Q: What does r2SCAN give for orthorhombic Au2Ca3Ge (Cmmm)?
A: The average volume of calcium atoms by Bader partitioning is 13.9 Å^3, the average volume of gold atoms by Bader partitioning is 33.2 Å^3 and the average volume of germanium atoms by Bader partitioning is 33.2 Å^3.

Q: What does r2SCAN give for Na2(OH)Cl (P21/m)?
A: The average volume of sodium atoms by Bader partitioning is 9.0 Å^3, the average volume of oxygen atoms by Bader partitioning is 20.0 Å^3, the average volume of hydrogen atoms by Bader partitioning is 3.0 Å^3 and the average volume of chlorine atoms by Bader partitioning is 34.3 Å^3.

Task: estimate the r2SCAN result for rhombohedral GaBiO3 (R3c).
Answer: average volume of bismuth atoms by Bader partitioning 17.4 Å^3, average volume of gallium atoms by Bader partitioning 7.1 Å^3 and average volume of oxygen atoms by Bader partitioning 12.0 Å^3

Q: What does r2SCAN give for monoclinic InSeO4F (C2/m)?
A: The average volume of indium atoms by Bader partitioning is 11.4 Å^3, the average volume of selenium atoms by Bader partitioning is 8.2 Å^3, the average volume of oxygen atoms by Bader partitioning is 17.2 Å^3 and the average volume of fluorine atoms by Bader partitioning is 16.2 Å^3.

Task: estimate the r2SCAN result for orthorhombic Nb8HfB12 (Immm).
Answer: average volume of hafnium atoms by Bader partitioning 10.9 Å^3, average volume of niobium atoms by Bader partitioning 12.6 Å^3 and average volume of boron atoms by Bader partitioning 9.2 Å^3

Q: What does r2SCAN give for Na3Li3HgCl8 (R-3m)?
A: The average volume of sodium atoms by Bader partitioning is 9.0 Å^3, the average volume of lithium atoms by Bader partitioning is 3.9 Å^3, the average volume of mercury atoms by Bader partitioning is 19.3 Å^3 and the average volume of chlorine atoms by Bader partitioning is 32.1 Å^3.

Q: What does r2SCAN give for monoclinic thallium molybdate (C2)?
A: The average volume of thallium atoms by Bader partitioning is 29.2 Å^3, the average volume of molybdenum atoms by Bader partitioning is 11.1 Å^3 and the average volume of oxygen atoms by Bader partitioning is 16.8 Å^3.

Q: What does r2SCAN give for tetragonal KCmS4 (P4/nbm)?
A: The average volume of potassium atoms by Bader partitioning is 21.5 Å^3, the average Bader volume of Cm is 18.9 Å^3 and the average volume of sulfur atoms by Bader partitioning is 25.9 Å^3.